DFT results

At the QSGW level, AlNbO4 (space group Cmcm) (on the lattice of AlVO4) shows a calculated minimum direct band gap of 6.781 eV.

As measured, In2O3 (bixbyite, Ia-3) has a band gap of 2.9 eV (direct). According to r²SCANh, In2O3 (space group Pnma) has a calculated minimum direct band gap of 1.587 eV.